Simulation summary

[r2SCAN, quasi-harmonic to first order] ordered Ba₀.₅Ca₀.₅O (#166): mean linear thermal expansion at 300 K by r2SCAN = 15.0 10⁻⁶/K, mean linear thermal expansion from 300 to 1000 K by r2SCAN = 16.0 10⁻⁶/K, mean Grüneisen parameter at 300 K by r2SCAN = 1.84, thermal pressure coefficient at 300 K by r2SCAN = 3.94 MPa/K
[r2SCAN+rVV10, quasi-harmonic to first order] ordered Hf₀.₅Ti₀.₅N (#166): mean linear thermal expansion at 300 K by r2SCAN = 6.7 10⁻⁶/K, mean linear thermal expansion from 300 to 1000 K by r2SCAN = 8.0 10⁻⁶/K, mean Grüneisen parameter at 300 K by r2SCAN = 1.79, thermal pressure coefficient at 300 K by r2SCAN = 5.47 MPa/K
[r2SCAN+rVV10, quasi-harmonic to first order] AuCu3-type YIn3 (Pm-3m): mean linear thermal expansion at 300 K by r2SCAN = 17.0 10⁻⁶/K, mean linear thermal expansion from 300 to 1000 K by r2SCAN = 17.4 10⁻⁶/K, mean Grüneisen parameter at 300 K by r2SCAN = 1.90, thermal pressure coefficient at 300 K by r2SCAN = 3.20 MPa/K; vs experiment: linear thermal expansion coefficient = 18.2 10⁻⁶/K (293 K, X-ray diffraction)